compound & case & functional & remark & result \\
\hline
α-cristobalite SiO2(101) with 4.9 single silanols per nm² & C atom (in a molecule with no bond to the surface; bonded to H, 2 C and Ru; C-C 1.41 to 1.42 Å, C-Ru 2.22 Å; one of 6 alike) of intact adsorbed (benzene)(1,3-cyclohexadiene)ruthenium, coverage 0.61 per nm² & PBEsol ΔSCF on r²SCAN+rVV10 geometries & its lab check passed, but had no case like this & C 1s BE (vs. E$_{vac}$ of the adsorbate-free surface, one-point calibration to experiment) 290.43 eV \\
hydroxylated monoclinic HfO2(-111), with 2.3 terminal OH and 2.3 bridging OH per nm² & C atom (in C3H9HfO3; bonded to 3 H and O; one of 3 alike) of the adsorbed product of the step O-H* + Hf(OMe)4 → O-Hf(OMe)3* + MeOH, coverage 0.76 per nm² & r²SCAN ΔSCF on r²SCAN+rVV10 geometries & its lab check passed, but had no case like this; the product may have lower forms & C 1s BE (vs. E$_{vac}$ of the adsorbate-free surface, one-point calibration to experiment) 291.98 eV \\
0.25 ML O(fcc)/Ir(111)-(2×2) & C atom (bonded to 3 H and Al; one of 2 alike) of intact adsorbed AlMe2(OiPr), coverage 0.98 × 10¹⁴ cm⁻² & r²SCAN ΔSCF on r²SCAN+rVV10 geometries & its lab check passed, but had no case like this; at best metastable, as a reacted form is lower & C 1s core-electron binding energy (CEBE) from E$_{F}$ on a scale anchored to one measured line 282.33 eV \\
clean Ru(0001) & C atom (in C10H9Ru; bonded to H, 2 C and Ru; one of 7 alike) of reacted RuCp2 (split into C10H9Ru (on Ru) and H (on Ru)), coverage 0.99 × 10¹⁴ cm⁻² & PBEsol ΔSCF on r²SCAN+rVV10 geometries & its lab check passed, but had no case like this; other products may be lower & C 1s core-electron binding energy (CEBE) from E$_{F}$ on a scale anchored to one measured line 284.40 eV \\
bare α-Al2O3(0001) & C atom (bonded to H and 2 C, and to Al of the surface) of intact adsorbed pyrrole, coverage 0.73 per nm² & r²SCAN ΔSCF on r²SCAN+rVV10 geometries & - & C 1s BE (vs. E$_{vac}$ of the adsorbate-free surface, one-point calibration to experiment) 290.29 eV \\
O(2×1)/Mo(110) with threefold-hollow adsorption at θ_O = 0.5 & C atom (bonded to N and 2 C; one of 2 alike) of intact adsorbed benzotriazole, coverage 0.89 × 10¹⁴ cm⁻² & RPBE ΔSCF on r²SCAN+rVV10 geometries & its lab check passed, but had no case like this & C 1s core-electron binding energy (CEBE) from E$_{F}$ on a scale anchored to one measured line 285.59 eV \\
Si(100)-p(2×2) (clean, buckled dimers) & C atom (in C4H10N; bonded to 2 H, N and C; one of 2 alike) of reacted SiH3(NEt2) (split into SiH3 (on Si) and C4H10N (on Si)), coverage 0.85 × 10¹⁴ cm⁻² & HSE06 ΔSCF on r²SCAN+rVV10 geometries & its lab check passed, but had no case like this; other products may be lower & C 1s BE (vs. E$_{vac}$ of the adsorbate-free surface, one-point calibration to experiment) 290.57 eV \\
a-Si$_{3}$N$_{4}$ with 4.3 NH$_{2}$/nm² and 4.3 NH/nm² & C atom (in C2H4; bonded to 2 H and C, and to N of the surface) of reacted C2H4 (inserted into a surface Si-N bond), coverage 0.86 × 10¹⁴ cm⁻² & r²SCAN ΔSCF on r²SCAN+rVV10 geometries & its lab check passed, but had no case like this; one small patch, and a learned potential made the glass; the surface is metastable, as it has a lower form; other products may be lower & C 1s BE (vs. E$_{vac}$ of the adsorbate-free surface, one-point calibration to experiment) 289.04 eV \\